{"formula": "S3SeSn2", "sg": "No. 156", "xc": "B3LYP", "theoretical widest gap in the density of states around EF [eV]": 1.720, "theoretical energy of the lowest unoccupied state relative to the highest occupied state [eV]": 1.720}
{"formula": "AgBr2Cs", "sg": "No. 11", "xc": "GGA-PBEsol", "theoretical widest gap in the density of states around EF [eV]": 1.880, "theoretical energy of the lowest unoccupied state relative to the highest occupied state [eV]": 1.880}
{"formula": "K6Si2O7", "sg": "P21/c", "case": "neutral K vacancy (site 1 of 3), 30-atom cell", "xc": "r²SCAN", "theoretical widest gap in the density of states around EF [eV]": 4.253, "theoretical energy of the lowest unoccupied state relative to the highest occupied state [eV]": 0.000}
{"formula": "Sc4SeS5", "case": "sheet", "xc": "GGA-PBE", "theoretical widest gap in the density of states around EF [eV]": 1.286, "theoretical energy of the lowest unoccupied state relative to the highest occupied state [eV]": 1.286}
{"formula": "MgO2Zn", "sg": "No. 156", "xc": "HSE", "theoretical widest gap in the density of states around EF [eV]": 3.517, "theoretical energy of the lowest unoccupied state relative to the highest occupied state [eV]": 3.517, "lab value": "Mg0.5Zn0.5O (alloy): band gap 4.5 eV (film, metastable solid solution)"}
{"formula": "Pb4Se5Sn", "sg": "No. 166", "xc": "LAK", "theoretical widest gap in the density of states around EF [eV]": 0.786, "theoretical energy of the lowest unoccupied state relative to the highest occupied state [eV]": 0.786}
{"formula": "S2W", "sg": "No. 194", "case": "substitutional Te impurity at the S site (Te(S)), 1 out of 16", "xc": "GGA-PBE", "theoretical widest gap in the density of states around EF [eV]": 0.808, "theoretical energy of the lowest unoccupied state relative to the highest occupied state [eV]": 0.808, "lab value": "undoped S2W (P63/mmc): band gap 1.35 eV (indirect)"}
{"formula": "GeO8SiSn2", "sg": "No. 35", "xc": "RPBE", "theoretical widest gap in the density of states around EF [eV]": 1.333, "theoretical energy of the lowest unoccupied state relative to the highest occupied state [eV]": 1.333}
{"formula": "AsBr3Cl2Mg4", "sg": "No. 189", "case": "substitutional Cu impurity at the Mg site (Cu(Mg)) (next to 2 As and 3 Br), 25% Cu-doped", "xc": "HSE", "remark": "doubtful", "theoretical widest gap in the density of states around EF [eV]": 0.749, "M_tot per cell [Bohr magnetons]": 0.333, "largest atomic spin magnetic moment [Bohr magnetons]": 0.119}
{"formula": "BrClLi6O2", "sg": "No. 123", "xc": "PBE0", "theoretical widest gap in the density of states around EF [eV]": 6.861, "theoretical energy of the lowest unoccupied state relative to the highest occupied state [eV]": 6.861}
{"formula": "GeO8Sn3", "sg": "No. 71", "case": "neutral O-site vacancy (V(O)) (site 2 of 3), 24-atom supercell", "xc": "HSE06@PBE", "theoretical widest gap in the density of states around EF [eV]": 1.574, "theoretical energy of the lowest unoccupied state relative to the highest occupied state [eV]": 1.574}
{"formula": "molybdenite (MoS2)", "sg": "No. 194", "xc": "PBE0", "theoretical widest gap in the density of states around EF [eV]": 2.074, "theoretical energy of the lowest unoccupied state relative to the highest occupied state [eV]": 2.074}